Simulation summary

1. low-density amorphous InGaZnO4 (5.24 g/cm³), O atom (bonded to 2 In and 1 Ga; 3.54 Å from the defect) at interstitial H (charge +1; as a hydroxyl; nearest metals Zn at 2.5 Å, In at 2.7 Å, Ga at 3.2 Å, Ga at 3.4 Å and Zn at 3.5 Å): r²SCAN (remark: not checked against measurements; a learned potential made the glass; without the cell's charged background, about 0.2 eV higher per unit of positive charge; with the core hole its sign may differ) initial-state O 1s core-level binding energy shift relative to the O average in the defect-free film 0.20 eV, initial-state ΔBE(O 1s) vs. the same atom without the defect 0.32 eV